DFT results

r2SCAN run on BaNi2Ir [R3m, rhombohedral] finished: colour CIELAB (L*) = 80, colour CIELAB (a*) = 1, colour CIELAB (b*) = 4, colour CIELAB (C*) = 4
r2SCAN run on K3(B12H12)I [R-3m, rhombohedral] finished: hole mass (in the ab plane) = 2.8 m_e, hole mass (along c) = 2.7 m_e
r2SCAN run on NbMnPd6 [P4/mmm, tetragonal] finished: elastic constant (C11) = 309 GPa, elastic constant (C12) = 95.5 GPa, elastic constant (C13) = 150 GPa, elastic constant (C33) = 272 GPa, elastic constant (C44) = 114 GPa, elastic constant (C66) = 53.9 GPa
GW (G0W0 from r2SCAN) run on BaAgSeF [P4/nmm, tetragonal] finished: theoretical band gap = 2.6 eV
r2SCAN run on Ti4Ta2Nb5 [P-1, triclinic] finished: resistivity times mean free path along worst axis = 10.1 ×10⁻¹⁶ Ω m², spin polarisation of current = 11 %
r2SCAN run on MgAu2Ga [P63/mmc, hexagonal] finished: resistivity times mean free path along worst axis = 27.4 ×10⁻¹⁶ Ω m²
r2SCAN+U+rVV10 run on Mn5O9F [P1, triclinic] finished: energy above hull = 124 meV/atom, density = 4.54 g/cm³
r2SCAN run on CaMnIrSi2 [I-4m2, tetragonal] finished: log moment slope with log volume = 0.89, hydrostatic bulk modulus = 124 GPa
r2SCAN run on MgAu3Ga [Pmmn, orthorhombic] finished: interband ε2 (3 eV) = 8.4, interband ε2 (5 eV) = 4.2
r2SCAN+rVV10 run on SbNS [P21/c, monoclinic] finished: shear modulus = 4.2 GPa, Young's modulus = 10.6 GPa, Poisson ratio = 0.28, density = 3.06 g/cm³, hydrostatic bulk modulus = 6.4 GPa, universal anisotropy index = 11
r2SCAN+rVV10 run on BaBi [C2/m] finished: sunlight absorbed by an opaque piece = 64 %, daylight through a 10 nm film = 38 %, width of hyperbolic range = 0.02 eV, mean interband ε2 from 800 to 2500 nm = 5.0
r2SCAN+U run on CuFe(PO4)2 [P21/m, monoclinic] finished: electron density of states mass = 4.1 m_e, effective density of conduction states at 300 K = 2.1e+20 per cm³, distance to the next conduction band of its spin = 0.37 eV, hole mass = 7.7 m_e, hole density of states mass = 12 m_e, effective density of valence states at 300 K = 1.1e+21 per cm³